Simulation summary

monoclinic HgGeS (P2_1/m) by G0W0 with spin-orbit coupling => computed bandgap 0.75 eV